ZrNb2CrC4 (R3m, rhombohedral) | MACE-MPA-0 (machine-learned potential) | energy of formation: -0.4 eV/atom
WCo4 (I4/m, tetragonal) | r2SCAN | energy of formation: 0.1 eV/atom
Fr4AuBr3 (Cmmm, orthorhombic) | PBEsol | energy of formation: -1.4 eV/atom
SiNiGe (Pnma, orthorhombic) | r2SCAN-L (remark: doubtful: it includes the strain energy of another functional's geometry) | energy of formation: 0.0 eV/atom